DFT results

| Crystal | Space group | Functional | Volume [Å³/atom] |
|---|---|---|---|
| HfWSn | I4/mmm | r²SCAN+SOC | 20.1 |